Task: estimate the r²SCAN+rVV10 result for MoSi₂ (001) deposited on AlSb (110) (remark: this method failed a lab check: work of separation).
Answer: interfacial work of separation 1.37 J m⁻²

Task: estimate the r²SCAN result for Ti3VC4 (space group R-3m).
Answer: incompressibility 278 GPa

Task: estimate the r²SCAN+rVV10 result for Ti (0001) deposited on CeO₂ (111) (remark: this method failed a lab check: work of separation).
Answer: interfacial work of separation 3.74 J m⁻²

Task: estimate the r²SCAN+rVV10 with HSE06 band edges result for the CaO (100)/SiO₂ (100) (P4₁2₁2) heterointerface, coincidence cell 2.
Answer: electron barrier from the substrate into the film -0.824 eV

Task: estimate the r²SCAN+rVV10 result for Fm-3m RbCl(100) on F-43m InSb(100).
Answer: interfacial work of separation 0.308 J m⁻², closest atomic contact across the interface 2.81 Å and potential step due to the interface dipole -1.08 eV

Q: What does r²SCAN+rVV10 give for P63/mmc Ti2AlN(0001) on Fm-3m Xe(111)?
A: The closest atomic contact across the interface is 4.07 Å and the potential step due to the interface dipole is 0.570 eV.

Q: What does r²SCAN+rVV10 with HSE06 band edges give for Fm-3m Pt(100) on I-42d CdSiAs2(110) (remark: this method failed a lab check: a barrier's change between two metals on one substrate)?
A: The ΦBn is 0.398 eV and the ΦBp is 1.06 eV.

Task: estimate the r²SCAN result for Na4TeO5 (space group P-1).
Answer: E_form -1.73 eV atom⁻¹

Q: What does r²SCAN give for the (10-10) facet of Zr₂Te (space group P6₃/mmc)?
A: The E_surf is 1.22 J m⁻².

Q: What does r²SCAN+rVV10 give for cubic CuI (110) deposited on RuP₂ (101), coincidence cell 2?
A: The interfacial work of separation is 0.921 J m⁻², the closest atomic contact across the interface is 2.22 Å and the potential step due to the interface dipole is -0.352 eV.

Q: What does r²SCAN+rVV10 with HSE06 band edges give for R-3c Ga2O3(0001) on P42/mbc SeO2(100)?
A: The hole barrier from the film into the substrate is 2.82 eV and the electron barrier from the substrate into the film is 2.43 eV.

Q: What does r²SCAN give for the (110) facet of SnIn₂MgN₄ (space group Pmn2₁)?
A: The E_surf is 1.47 J m⁻².

Q: What does r²SCAN+rVV10 give for Ta₆C₂N (space group P-31m) (partner: Mg(0001))?
A: The adhesion energy per unit area on Mg(0001) calculated with r2SCAN+rVV10 is 3.31 J m⁻².

Task: estimate the r²SCAN+rVV10 result for LaSBr (space group Pnma).
Answer: energy liberated by reaction with solid Al 0.00 eV per Al atom and weight gain in the first step of aluminum uptake 0.0 %

Task: estimate the r²SCAN+rVV10 result for Ir₆Er₂B (space group Fm-3m) (partner: Cu(001)).
Answer: adhesion energy per unit area on Cu(001) calculated with r2SCAN+rVV10 3.90 J m⁻² and adhesion-to-cohesion ratio for contact with copper (001) at the r²SCAN-rVV10 level 0.95

Task: estimate the r²SCAN+rVV10 result for V (110)/Hf-terminated SrHfO₃ (010).
Answer: metal–substrate distance 1.45 Å

Task: estimate the r²SCAN result for AlFe (space group P4/mmm).
Answer: net magnetization 0.00 T, Fermi-level spin polarization magnitude 0.00 % and energy of the lowest non-ferromagnetic order relative to the ferromagnetic state -180 meV per magnetic atom

Q: What does r²SCAN+rVV10 with HSE06 band edges give for an Al (100) contact on LiH (100) (remark: this method failed a lab check: a barrier's change between two metals on one substrate)?
A: The ΦBn is 1.85 eV and the ΦBp is 2.12 eV.

Q: What does a dielectric-dependent hybrid+SOC give for the interface of β-Ga₁.₇₅In₀.₂₅O₃ with β-Ga₁.₂₅Al₀.₇₅O₃, strained to β-Ga₂O₃ (010) (remark: this method failed a lab check: barrier for holes)?
A: The hole barrier from the first layer into the second layer is -0.0742 eV.

Q: What does r²SCAN+rVV10 with HSE06 band edges give for F-43m CdS(110) on Pm-3m BaSnO3(110)?
A: The hole barrier from the film into the substrate is 1.30 eV and the electron barrier from the substrate into the film is 0.825 eV.

Q: What does r²SCAN+rVV10 with HSE06 band edges give for a BaNb₄O₆ (001) contact on MgO (100) (remark: this method failed a lab check: a barrier's change between two metals on one substrate)?
A: The ΦBn is 3.30 eV and the ΦBp is 3.39 eV.

Q: What does PBEsol give for the (116) facet of Ni₂HfSi₂ (space group I4/mmm) (non-spin-polarized)?
A: The vacuum work function is 4.35 eV.

Task: estimate the r²SCAN result for AlW₂ZrC₂ (space group P6₃/mmc).
Answer: net magnetic moment μ 0.00 μB per atom

Q: What does r²SCAN+rVV10 with HSE06 band edges give for the CaMoO₄ (001)/hexagonal CdSe (11-20) heterointerface?
A: The hole barrier from the film into the substrate is -2.70 eV and the electron barrier from the substrate into the film is 0.663 eV.

Q: What does r²SCAN+rVV10 give for Al (111) deposited on TmIn₃ (111)?
A: The interfacial work of separation is 1.50 J m⁻², the closest atomic contact across the interface is 2.78 Å and the work function difference (film minus the substrate) is -0.0662 eV.

Task: estimate the r²SCAN+rVV10 with HSE06 band edges result for monolayer SnSe₂ stacked on monolayer WSeS.
Answer: electron barrier from the bottom layer into the top layer -1.05 eV

Task: estimate the r²SCAN with HSE06 band edges result for the TaSi₂/BP (001) interface (remark: this method failed a lab check: a barrier's change between two contacts on one III–V crystal; this method failed a lab check: a barrier's change between two nitrides or other such compounds on Si or Ge).
Answer: ΦBn 1.15 eV and ΦBp 0.794 eV

Task: estimate the r²SCAN+rVV10 with HSE06 band edges result for the hexagonal GaN (10-10)/BeS (110) heterointerface.
Answer: hole barrier from the film into the substrate -0.519 eV and electron barrier from the substrate into the film -1.40 eV

Q: What does r²SCAN+rVV10 with HSE06 band edges give for the CaO₂ (001)/PbS (100) heterointerface?
A: The hole barrier from the film into the substrate is -2.31 eV and the electron barrier from the substrate into the film is 2.36 eV.

Task: estimate the r²SCAN+rVV10 result for P4/mmm FePt(001) on Fm-3m NaCl(100).
Answer: closest atomic contact across the interface 2.92 Å and potential step due to the interface dipole 1.29 eV

Q: What does r²SCAN+rVV10 with HSE06 band edges give for an Ir (111) contact on cubic CdS (111)A (remark: this method failed a lab check: a barrier's change between two metals on one substrate)?
A: The ΦBn is 1.10 eV and the ΦBp is 1.01 eV.

Task: estimate the r²SCAN+rVV10 with HSE06 band edges result for the InGaN₂ (100) [wurtzite (11-20)]/InGa₃N₄ (010) [wurtzite (11-20)] heterointerface.
Answer: hole barrier from the film into the substrate 0.0867 eV and electron barrier from the substrate into the film -0.506 eV